First-principles data

With HSE06 hybrid DFT, we obtain for a defect pair of Cl at the C position and Sc at the Si position (ClC–ScSi) in 4H-silicon carbide (P6₃mc) (4H polytype, charge +1, spin 1/2, on the quasi-cubic site of C and the quasi-cubic site of Si, about Cs symmetry, nucleus: C with 4 Si at 1.87 to 1.89 Å, 3.1 Å from the atom with the most spin) a ¹³C Fermi contact term a of 29.6 MHz, an anisotropic ¹³C HFC A_aniso (A∥ = A_iso + 2A_aniso) of 1.50 MHz, a spin-up minus spin-down electron count in the atom's Voronoi cell of 0.028 electrons, a PAW-sphere s spin population of the atom of 0.004 electrons and a p-orbital spin population in the atom's PAW sphere of 0.005 electrons.
Calculations on a substitutional Mo impurity (MoC) in diamond (carbon) (charge +1, spin 1/2, about C2v symmetry, nucleus: C with 4 C at 1.50 to 1.56 Å, 2.57 Å from the atom with the most spin, mean of 4 alike) with HSE06 hybrid DFT yield a ¹³C Fermi contact term a of 28.4 MHz, an anisotropic ¹³C HFC A_aniso (A∥ = A_iso + 2A_aniso) of 2.47 MHz, a spin-up minus spin-down electron count in the atom's Voronoi cell of 0.018 electrons, a PAW-sphere s spin population of the atom of 0.004 electrons and a p-orbital spin population in the atom's PAW sphere of 0.010 electrons.